First-principles data

PET-OMAD-S (machine-learned potential) gives Ga$_8$N$_4$As$_3$Sb [P3m1] a lowest optical phonon at the zone centre (negative if imaginary) of 24.63 cm⁻¹.
DFT-PBEsol predicts that gamma-TiAl [P4/mmm] (+2.25% [110] uniaxial strain, lateral dimensions fixed) has a lowest optical phonon at the zone centre (negative if imaginary) of 258.0 cm⁻¹.
PET-OMat-S (machine-learned potential) predicts that Pd2Ni2GeSi [P4mm] has a lowest optical phonon at the zone centre (negative if imaginary) of 108.0 cm⁻¹.
DFT-PBEsol predicts that Ti2SiCrC4 [P3m1] has a lowest optical phonon at the zone centre (negative if imaginary) of 84.97 cm⁻¹.
PET-MAD-S 1.6 (machine-learned potential) gives Pb$_2$GeHgTe$_4$ [Cmmm] a lowest optical phonon at the zone centre (negative if imaginary) of -59.44 cm⁻¹.
PET-OMat-S (machine-learned potential) predicts that Nb$_3$Cr$_5$ [Im$\bar{3}$m] has a lowest optical phonon at the zone centre (negative if imaginary) of 144.4 cm⁻¹.
PET-OMat-S (machine-learned potential) gives MoRh2Al3 [P4/mmm] a lowest optical phonon at the zone centre (negative if imaginary) of 110.2 cm⁻¹.
hybrid DFT (HSE06) predicts that BaCdZn$_2$ [R3m] has a lowest optical phonon at the zone centre (negative if imaginary) of 57.18 cm⁻¹.
PET-OMat-S (machine-learned potential) gives Hf$_2$MoO$_8$Ti [C222, no. 21] a lowest optical phonon at the zone centre (negative if imaginary) of 97.17 cm⁻¹.
DFT-PBEsol predicts that BaCo$_3$Cu$_2$ [P6/mmm] has a lowest optical phonon at the zone centre (negative if imaginary) of 77.47 cm⁻¹.
PET-OMat-S (machine-learned potential) predicts that RuIrNi$_2$Al$_4$ [Pmm2] has a lowest optical phonon at the zone centre (negative if imaginary) of 101.4 cm⁻¹.
MACE-MPA-0 (machine-learned potential) predicts that Ta3NiGe2Si2 [Pmm2] (remark: doubtful: it relaxed to a cell whose proportions differ from the given one's by over 8%) has a lowest optical phonon at the zone centre (negative if imaginary) of 35.80 cm⁻¹.
SOGGA predicts that SrNa$_2$SiTe$_4$ [I222] has a lowest optical phonon at the zone centre (negative if imaginary) of -30.58 cm⁻¹.
MACE-MPA-0 (machine-learned potential) gives Hf$_4$Co$_2$Cu [R$\bar{3}$m] a lowest optical phonon at the zone centre (negative if imaginary) of 75.02 cm⁻¹.
DFT (r2SCAN) predicts that Be2Hf [P6/mmm] (+2.25% uniaxial strain along [11-20], other dimensions held) has a lowest optical phonon at the zone centre (negative if imaginary) of 365.4 cm⁻¹.
PET-OMAD-S (machine-learned potential) gives Hf$_4$CdC$_3$ [P6$_3$/mmc] a lowest optical phonon at the zone centre (negative if imaginary) of 22.89 cm⁻¹.
MACE-MPA-0 (machine-learned potential) predicts that Ga2AlAs3 [Cmc21] (Cmc21 order with 33% unlike pairs) has a lowest optical phonon at the zone centre (negative if imaginary) of 54.82 cm⁻¹.
HSE06+D3 gives SiHBr$_3$ [P6$_3$] (under 4 GPa pressure) a lowest optical phonon at the zone centre (negative if imaginary) of 55.18 cm⁻¹.
PET-OMat-S (machine-learned potential) gives MnCu$_4$Zn$_5$ [P4/mmm] a lowest optical phonon at the zone centre (negative if imaginary) of 57.10 cm⁻¹.
SevenNet-l3i5 (machine-learned potential) gives HgGa$_2$S$_2$Se$_2$ [P1] a lowest optical phonon at the zone centre (negative if imaginary) of 46.07 cm⁻¹.
DFT-PBEsol gives CsFe$_2$Bi$_2$ [I4/mmm] a lowest optical phonon at the zone centre (negative if imaginary) of 50.25 cm⁻¹.
PET-MAD-S 1.6 (machine-learned potential) predicts that LiAg$_3$Cd$_2$Ge$_2$S$_4$Se$_4$ [C2] has a lowest optical phonon at the zone centre (negative if imaginary) of 25.51 cm⁻¹.
DFT (LDA) predicts that TaPd2Au [I4/mmm] has a lowest optical phonon at the zone centre (negative if imaginary) of 120.8 cm⁻¹.
SevenNet-0 (machine-learned potential) gives Sr$_4$Al$_5$Zn [Amm2] (remark: doubtful: it relaxed to a cell whose proportions differ from the given one's by over 8%) a lowest optical phonon at the zone centre (negative if imaginary) of 37.35 cm⁻¹.
DFT-PBEsol gives Re$_3$P [I$\bar{4}$] a lowest optical phonon at the zone centre (negative if imaginary) of -30.45 cm⁻¹.
SevenNet-0 (machine-learned potential) predicts that NaFeHfTe$_4$ [Cm] has a lowest optical phonon at the zone centre (negative if imaginary) of 48.20 cm⁻¹.
PET-MAD-S 1.6 (machine-learned potential) predicts that MgGa2SnN4 [Pmm2] has a lowest optical phonon at the zone centre (negative if imaginary) of -194.9 cm⁻¹.
DFT-PBEsol gives Rh$_2$Zn$_3$Pt$_3$ [C222] a lowest optical phonon at the zone centre (negative if imaginary) of 67.64 cm⁻¹.
PET-OMAD-S (machine-learned potential) predicts that TiMo2Si2C5 [P3m1] has a lowest optical phonon at the zone centre (negative if imaginary) of 49.71 cm⁻¹.
HSEsol gives Ba$_2$AgIn$_4$Al$_3$ [P$\bar{4}$m2] a lowest optical phonon at the zone centre (negative if imaginary) of 26.73 cm⁻¹.
MEAM (force field) predicts that Mn$_3$Fe$_2$Co$_2$ [Cm] has a lowest optical phonon at the zone centre (negative if imaginary) of 46.52 cm⁻¹.
PET-OMat-S (machine-learned potential) gives In$_4$Ga$_3$P$_5$As$_2$ [R3m] a lowest optical phonon at the zone centre (negative if imaginary) of -82.03 cm⁻¹.